First-principles data

r²SCAN with spin–orbit coupling gives p-type conduction in HoP$_5$ (space group P2$_1$/m, no. 11) (remark: The undoped crystal's own electrons and holes change the coefficient by 10 μV/K or more up to 10¹⁹ per cm³ at 600 K and up to 10²⁰ at 900 K, and the second set's often at heavier doping and lower temperature too. Those values, of which some even have their sign reversed, hang on the gap, and on giving electrons and holes the same relaxation time. r2SCAN usually makes a gap too narrow. In the DFT code and without spin-orbit coupling, HSE06 gives these bands a gap of 0.67 eV) a S at carrier concentration 1e+18 cm⁻³ and T = 300 K of 450 uV/K, a S at carrier concentration 1e+19 cm⁻³ and T = 300 K of 260 uV/K, a S at carrier concentration 1e+20 cm⁻³ and T = 300 K of 104 uV/K and a S at carrier concentration 1e+21 cm⁻³ and T = 300 K of 52 uV/K. r²SCAN with spin–orbit coupling predicts that n-type carriers in triclinic WO$_3$ has a S at carrier concentration 1e+18 cm⁻³ and T = 300 K of -564 uV/K, a S at carrier concentration 1e+19 cm⁻³ and T = 300 K of -366 uV/K, a S at carrier concentration 1e+20 cm⁻³ and T = 300 K of -169 uV/K and a S at carrier concentration 1e+21 cm⁻³ and T = 300 K of -29 uV/K. HSE06 with spin–orbit coupling gives p-type conduction in Sr$_2$NCl (space group R-3m, no. 166) (remark: The holes are so heavy that they may hop rather than move in bands, which the calculation assumes) a S at carrier concentration 1e+18 cm⁻³ and T = 300 K of 856 uV/K, a S at carrier concentration 1e+19 cm⁻³ and T = 300 K of 658 uV/K, a S at carrier concentration 1e+20 cm⁻³ and T = 300 K of 460 uV/K and a S at carrier concentration 1e+21 cm⁻³ and T = 300 K of 270 uV/K. r²SCAN with spin–orbit coupling predicts that n-type carriers in CaAgP$_3$O$_9$ (space group P-1, no. 2) has a S at carrier concentration 1e+18 cm⁻³ and T = 300 K of -431 uV/K, a S at carrier concentration 1e+19 cm⁻³ and T = 300 K of -238 uV/K, a S at carrier concentration 1e+20 cm⁻³ and T = 300 K of -83 uV/K and a S at carrier concentration 1e+21 cm⁻³ and T = 300 K of -18 uV/K. HSE06 with spin–orbit coupling gives n-type carriers in IrPTe (space group P2$_1$3, no. 198) a S at carrier concentration 1e+18 cm⁻³ and T = 300 K of -437 uV/K, a S at carrier concentration 1e+19 cm⁻³ and T = 300 K of -244 uV/K, a S at carrier concentration 1e+20 cm⁻³ and T = 300 K of -88 uV/K and a S at carrier concentration 1e+21 cm⁻³ and T = 300 K of -29 uV/K. r²SCAN with spin–orbit coupling gives n-type carriers in tetragonal SrZrO$_3$ (space group I4/mcm, no. 140) a S at carrier concentration 1e+18 cm⁻³ and T = 300 K of -539 uV/K, a S at carrier concentration 1e+19 cm⁻³ and T = 300 K of -345 uV/K, a S at carrier concentration 1e+20 cm⁻³ and T = 300 K of -171 uV/K and a S at carrier concentration 1e+21 cm⁻³ and T = 300 K of -56 uV/K. HSE06 with spin–orbit coupling predicts that n-type carriers in Be$_5$Te$_3$Se$_2$ (space group I-4m2, no. 119) has a S at carrier concentration 1e+18 cm⁻³ and T = 300 K of -434 uV/K, a S at carrier concentration 1e+19 cm⁻³ and T = 300 K of -242 uV/K, a S at carrier concentration 1e+20 cm⁻³ and T = 300 K of -98 uV/K and a S at carrier concentration 1e+21 cm⁻³ and T = 300 K of -29 uV/K. HSE06 with spin–orbit coupling gives CB electrons in SrYCuTe₂S (space group #63) a S at carrier concentration 1e+18 cm⁻³ and T = 300 K of -391 uV/K, a S at carrier concentration 1e+19 cm⁻³ and T = 300 K of -201 uV/K and a S at carrier concentration 1e+20 cm⁻³ and T = 300 K of -63 uV/K. HSE06 with spin–orbit coupling predicts that p-type conduction in InGa$_2$Sb$_3$ (space group Cc, no. 9) has a S at carrier concentration 1e+18 cm⁻³ and T = 300 K of 390 uV/K, a S at carrier concentration 1e+19 cm⁻³ and T = 300 K of 198 uV/K and a S at carrier concentration 1e+20 cm⁻³ and T = 300 K of 65 uV/K. r²SCAN with spin–orbit coupling gives n-type carriers in Ba$_3$CaSe$_4$ (space group Cmmm, no. 65) a S at carrier concentration 1e+18 cm⁻³ and T = 300 K of -469 uV/K, a S at carrier concentration 1e+19 cm⁻³ and T = 300 K of -280 uV/K, a S at carrier concentration 1e+20 cm⁻³ and T = 300 K of -124 uV/K and a S at carrier concentration 1e+21 cm⁻³ and T = 300 K of -33 uV/K. r²SCAN with spin–orbit coupling gives p-type conduction in Al$_7$BN$_8$ (space group Cm, no. 8) a S at carrier concentration 1e+18 cm⁻³ and T = 300 K of 566 uV/K, a S at carrier concentration 1e+19 cm⁻³ and T = 300 K of 369 uV/K, a S at carrier concentration 1e+20 cm⁻³ and T = 300 K of 184 uV/K and a S at carrier concentration 1e+21 cm⁻³ and T = 300 K of 88 uV/K. r²SCAN with spin–orbit coupling gives n-type carriers in SrSnS$_3$ (space group Pnma, no. 62) (remark: The undoped crystal's own electrons and holes change the coefficient by 10 μV/K or more up to 10¹⁸ per cm³ at 900 K, and the second set's often at heavier doping and lower temperature too. Those values hang on the gap, and on giving electrons and holes the same relaxation time. r2SCAN usually makes a gap too narrow. HSE06 gives these bands a gap of 1.61 eV) a S at carrier concentration 1e+18 cm⁻³ and T = 300 K of -525 uV/K, a S at carrier concentration 1e+19 cm⁻³ and T = 300 K of -329 uV/K, a S at carrier concentration 1e+20 cm⁻³ and T = 300 K of -151 uV/K and a S at carrier concentration 1e+21 cm⁻³ and T = 300 K of -35 uV/K. HSE06 with spin–orbit coupling gives electrons in SrBi6V4O20 (space group P-1) (remark: The electrons are so heavy that they may hop rather than move in bands, which the calculation assumes) a S at carrier concentration 1e+18 cm⁻³ and T = 300 K of -709 uV/K, a S at carrier concentration 1e+19 cm⁻³ and T = 300 K of -510 uV/K, a S at carrier concentration 1e+20 cm⁻³ and T = 300 K of -311 uV/K and a S at carrier concentration 1e+21 cm⁻³ and T = 300 K of -104 uV/K. r²SCAN with spin–orbit coupling predicts that n-type carriers in BiIn$_2$Te$_4$ (space group P4/nnc, no. 126) (remark: The undoped crystal's own electrons and holes change the coefficient by 10 μV/K or more up to 10¹⁸ per cm³ at 600 K and up to 10¹⁹ at 900 K, and the second set's often at heavier doping and lower temperature too. Those values, of which some even have their sign reversed, hang on the gap, and on giving electrons and holes the same relaxation time. r2SCAN usually makes a gap too narrow. HSE06 gives these bands a gap of 1.17 eV) has a S at carrier concentration 1e+18 cm⁻³ and T = 300 K of -666 uV/K, a S at carrier concentration 1e+19 cm⁻³ and T = 300 K of -467 uV/K, a S at carrier concentration 1e+20 cm⁻³ and T = 300 K of -268 uV/K and a S at carrier concentration 1e+21 cm⁻³ and T = 300 K of -74 uV/K. r²SCAN with spin–orbit coupling predicts that holes in pyrite-type PbO2 (space group Pa-3) (remark: The undoped crystal's own electrons and holes change the coefficient by 10 μV/K or more up to 10²¹ per cm³ at 300 K, up to 10²¹ at 600 K and up to 10²¹ at 900 K, and the second set's often at heavier doping and lower temperature too. Those values, of which some even have their sign reversed, hang on the overlap, and on giving electrons and holes the same relaxation time. r2SCAN can close a real gap. HSE06 gives these bands no gap) has a S at carrier concentration 1e+18 cm⁻³ and T = 300 K of 13 uV/K, a S at carrier concentration 1e+19 cm⁻³ and T = 300 K of 21 uV/K, a S at carrier concentration 1e+20 cm⁻³ and T = 300 K of 87 uV/K and a S at carrier concentration 1e+21 cm⁻³ and T = 300 K of 164 uV/K. r²SCAN with spin–orbit coupling gives electrons in BaZnB2O5 (space group C2) a S at carrier concentration 1e+18 cm⁻³ and T = 300 K of -410 uV/K, a S at carrier concentration 1e+19 cm⁻³ and T = 300 K of -219 uV/K and a S at carrier concentration 1e+20 cm⁻³ and T = 300 K of -72 uV/K. HSE06 with spin–orbit coupling predicts that p-type conduction in HgAs$_2$O$_6$ (space group P-31m, no. 162) has a S at carrier concentration 1e+18 cm⁻³ and T = 300 K of 735 uV/K, a S at carrier concentration 1e+19 cm⁻³ and T = 300 K of 536 uV/K, a S at carrier concentration 1e+20 cm⁻³ and T = 300 K of 339 uV/K and a S at carrier concentration 1e+21 cm⁻³ and T = 300 K of 147 uV/K. HSE06 with spin–orbit coupling gives p-type conduction in MgGa$_2$Se$_4$ (space group I-4, no. 82) a S at carrier concentration 1e+18 cm⁻³ and T = 300 K of 564 uV/K, a S at carrier concentration 1e+19 cm⁻³ and T = 300 K of 367 uV/K, a S at carrier concentration 1e+20 cm⁻³ and T = 300 K of 182 uV/K and a S at carrier concentration 1e+21 cm⁻³ and T = 300 K of 63 uV/K. r²SCAN with spin–orbit coupling predicts that electrons in BaMgF4 (space group Cmcm) has a S at carrier concentration 1e+18 cm⁻³ and T = 300 K of -408 uV/K, a S at carrier concentration 1e+19 cm⁻³ and T = 300 K of -216 uV/K and a S at carrier concentration 1e+20 cm⁻³ and T = 300 K of -70 uV/K. HSE06 with spin–orbit coupling predicts that n-type carriers in UTiNb$_2$O$_{10}$ (space group Fddd, no. 70) (remark: The electrons are so heavy that they may hop rather than move in bands, which the calculation assumes) has a S at carrier concentration 1e+18 cm⁻³ and T = 300 K of -793 uV/K, a S at carrier concentration 1e+19 cm⁻³ and T = 300 K of -595 uV/K, a S at carrier concentration 1e+20 cm⁻³ and T = 300 K of -396 uV/K and a S at carrier concentration 1e+21 cm⁻³ and T = 300 K of -196 uV/K. r²SCAN with spin–orbit coupling gives holes in DyMgIn (space group P-62m) (remark: The undoped crystal's own electrons and holes change the coefficient by 10 μV/K or more up to 10²⁰ per cm³ at 300 K, up to 10²¹ at 600 K and up to 10²¹ at 900 K, and the second set's often at heavier doping and lower temperature too. Those values, of which some even have their sign reversed, hang on the overlap, and on giving electrons and holes the same relaxation time. r2SCAN can close a real gap. In the DFT code and without spin-orbit coupling, HSE06 gives these bands no gap) a S at carrier concentration 1e+18 cm⁻³ and T = 300 K of -15 uV/K, a S at carrier concentration 1e+19 cm⁻³ and T = 300 K of -15 uV/K, a S at carrier concentration 1e+20 cm⁻³ and T = 300 K of -15 uV/K and a S at carrier concentration 1e+21 cm⁻³ and T = 300 K of 23 uV/K. HSE06 with spin–orbit coupling gives p-type conduction in LiSi (space group I4$_1$/a, no. 88) a S at carrier concentration 1e+18 cm⁻³ and T = 300 K of 340 uV/K, a S at carrier concentration 1e+19 cm⁻³ and T = 300 K of 191 uV/K, a S at carrier concentration 1e+20 cm⁻³ and T = 300 K of 118 uV/K and a S at carrier concentration 1e+21 cm⁻³ and T = 300 K of 37 uV/K. HSE06 hybrid DFT predicts that holes in HoBi2O4Cl (space group P4/mmm) has a S at carrier concentration 1e+18 cm⁻³ and T = 300 K of 562 uV/K, a S at carrier concentration 1e+19 cm⁻³ and T = 300 K of 364 uV/K, a S at carrier concentration 1e+20 cm⁻³ and T = 300 K of 178 uV/K and a S at carrier concentration 1e+21 cm⁻³ and T = 300 K of 65 uV/K. r²SCAN with spin–orbit coupling gives electrons in SiO2 (space group C2221) a S at carrier concentration 1e+18 cm⁻³ and T = 300 K of -417 uV/K, a S at carrier concentration 1e+19 cm⁻³ and T = 300 K of -225 uV/K and a S at carrier concentration 1e+20 cm⁻³ and T = 300 K of -75 uV/K.